We ran DFT-HSE06 on SrHfO<sub>3</sub> (R-3) and found that its calculated electronic band gap is 6.22 eV. Measurements on SrHfO3 (cubic perovskite, Pm-3m) find a band gap of 6.1 eV.
When CuZn2InS4 (I-42m) (on the lattice of CuZn2GaS4) is calculated with DFT-HSE06, the calculated electronic band gap is 2.33 eV.